Computed values

Task: estimate the HISS result for oxygen interstitial close to the amorphous Al2O3/amorphous In3GaZn2O8 interface (2.7 Å into the amorphous In3GaZn2O8 from interface 1, bonded to 1 In + 1 O + 1 Zn at charge +1, bonded to 2 Ga + 1 In at charge -2) (remark: one site in one model; the defect moves or rebonds away from this site; not converged with the cell's size; the same calculation in HSE06 missed its lab check).
Answer: effective correlation energy U_eff at charge state -1 -1.64 eV

Q: What does DD-PBE0 on HSE06 geometries give for the P–Ga complex (P_Si–Ga_Si) in α-quartz SiO2 (space group P3221) (charge +1, spin 1/2, about C1 symmetry, nucleus: Ga with 4 O at 1.75 to 1.92 Å, part of the defect, 1.92 Å from the atom with the most spin) (remark: HSE06, which gave the structure, may spread the hole too far)?
A: The atomic spin population (Voronoi partitioning) is -0.007 electrons.

Task: estimate the PBEsol ΔSCF on r²SCAN+rVV10 geometries result for a Si atom (in H8NSi3; bonded to 2 H and N, and to F of the surface) of reacted trisilylamine (split into FH8NSi3 (with F from the slab, with no bond to the surface) and H (on Si)) on F-terminated Si(100)-(2×1) (one F per dimer atom) (coverage 0.85 per nm²) (remark: its lab check passed, but had no case like this; other products may be lower).
Answer: binding energy Eb of the silicon 2p3/2 level with respect to the vacuum level of the surface without adsorbates (calibrated to one measured line) 107.53 eV and Si 2p3/2 chemical shift referenced to the substrate's own Si 2p3/2 line 1.89 eV

Task: estimate the r²SCAN+rVV10 with HSE06 band edges result for Li incorporated on the Al sublattice in cubic ordered AlSb0.75As0.25 (space group P-43m) (an ordered alloy) (remark: such peaks were too low in GaN).
Answer: emission peak energy for radiative electron capture in charge state -1 0.66 eV

Task: estimate the r²SCAN result for He_i diffusion in tetragonal Ti2N (space group P42/mnm) (at the highest saddle for diffusion along [001], He next to 4 Ti and 1 N).
Answer: shortest He-Ti interatomic distance 1.88 Å, shortest He-N interatomic distance 2.37 Å, distance from He to the nearest ideal Ti lattice site 1.70 Å and site-to-site distance d for the He jump 1.00 Å

Q: What does HISS give for the H–W complex (H_i–W_Hf) in ordered Hf0.5Zr0.5O2 (space group Pc) (net spin 1 μB at charge +2 and 2 μB at charge +1, in a metastable form at charge +1) (remark: the pair isn't bound at some charges)?
A: The total mass-weighted distortion ΔQ (+2/+1) is 1.58 amu^½ Å and the ΔR_max between charge states +2 and +1 is 0.13 Å.

Q: What does transition-state theory on RPBE//r²SCAN+rVV10 give for the etch step *GaCl2 + Cl2(g) → *GaCl2-Cl + Cl (on 1 P), where Cl is shared with Ga (Cl2 splitting its Cl-Cl bond; once the site has reacted with 2 Cl2) on adsorbate-free GaP(110) (1.25 nm² cell) (remark: not checked against measurements; a barrierless path may exist; a higher saddle may lie on the way; a lower path may exist; the molecule first splits at other atoms; the saddle covers only a later part of the step)?
A: The log10 of the barrier-crossing rate constant in s⁻¹ from the path's initial state at 25 °C is 7.4, the log10 of the barrier-crossing rate constant in s⁻¹ from the path's initial state at 250 °C is 9.6 and the log10 of the barrier-crossing rate constant in s⁻¹ from the path's initial state at 600 °C is 10.8.

Q: What does r²SCAN+rVV10 give for wz-ZnS with a cation-site Ca concentration of 33.3% (stress-free, one quasi-random Zn32Ca16S48 cell)?
A: The average Bader charge of Zn is 0.96 e, the average Bader charge of Ca is 1.51 e and the average Bader charge of S is -1.14 e.

Q: What does rev-vdW-DF2 with HSE06 band edges give for H on Se's site in Zn4SeS3 (space group P-43m) (an ordered alloy, with the pure elements as reservoirs) (remark: not checked against measurements)?
A: The formation energy ΔEf with the Fermi level at the center of the bandgap is 2.82 eV and the ground-state defect charge for EF − EV = Eg/2 is 1 e.

Task: estimate the r²SCAN result for brittle cleavage on a (111) plane containing an interstitial hydrogen layer in cubic Ge (space group Fd-3m) (14.31 H per nm² or 2 per primitive cell of the plane, neutral cell, cut between atomic planes 2.46 Å apart, with H in the crystal before cleaving) (remark: the guests by themselves already part the crystal; on a coarser k-mesh).
Answer: out-of-plane expansion at the sheet 2.68 Å

Task: estimate the DD-PBE0 on HSE06 geometries result for the La–La complex (La_Hf–La_Hf) in hafnon (HfSiO4) (charge -1, spin 1/2, about C2h symmetry, nucleus: O with 1 Si at 1.60 Å, 1 Hf at 2.09 Å and 1 La at 2.50 Å, 2.47 Å from the atom with the most spin, mean of 2 alike) (remark: the sign means little, as η is near 1).
Answer: ¹⁷O NQCC 3.09 MHz

Task: estimate the GGA-PBEsol result for Sn at the Σ5(001) twist GB in fcc Rh (1.38 solute atoms per nm²) (remark: the same calculation in r2SCAN missed its lab check).
Answer: energy change on moving the solute from its most stable bulk Rh site to the most stable segregation site (negative if bound) -0.61 eV

Task: estimate the r²SCAN+rVV10 result for the reaction AsH2* + H* → AsH* + H2(g) (elimination from an adsorbed fragment; the group's H leaves with the other site's H, and its As atom bonds to that site) at two bonded surface atoms (Al-AsH2 and As-H) on otherwise clean AlAs(110) surface (1.36 nm² cell).
Answer: change in zero-point energy on reaction to the separated products -0.13 eV

Q: What does HSE give for Co on Al's site in rhombohedral LaAlO3 (space group R-3c) (net spin 2 μB at charge 0 and 3 μB at charge -1, in a metastable form at charge 0) (remark: a lower electronic state was found; such values missed their lab check)?
A: The Franck–Condon shift dFC in charge state 0, from the geometry of charge state -1 is 1.18 eV, the SHR in charge state 0, from the geometry of charge state -1 is 21, the effective vibrational quantum ħΩ at charge 0 along the generalized coordinate Q between charge states 0 and -1 is 50 meV, the Franck–Condon shift dFC in charge state -1, from the geometry of charge state 0 is 1.25 eV, the SHR in charge state -1, from the geometry of charge state 0 is 23 and the effective vibrational quantum ħΩ at charge -1 along the generalized coordinate Q between charge states 0 and -1 is 50 meV.

Q: What does r²SCAN give for grain boundary diffusion of Ta along the Σ5 (210)[001] symmetric tilt grain boundary in fcc Cu (remark: this method missed its lab check; may depend on the cell's width)?
A: The migration energy of the Ta–vacancy pair on Cu sites along [001] is 1.17 eV and the migration energy of the Ta–vacancy pair on Cu sites along [1-20] is 1.79 eV.

Q: What does LC-ωPBE-D3(BJ)/SMD//B3LYP-D4 give for Ta-N cleavage by aqueous HF2⁻ etchant on surface-oxidized Ta nitride (surface cluster model TaO(OH)2-NHTaO(OH)2) (3 further explicit waters, etchant at 1 mol/L, a path on which the metal first binds the new group) (remark: this method missed its lab check; includes the metal's uptake of water; the metal may hold too few waters; forms with a further bridge, which can be much lower, were left out)?
A: The Gibbs free energy change from the separated reactants to the product complex at 25 °C is -246.8 kJ/mol.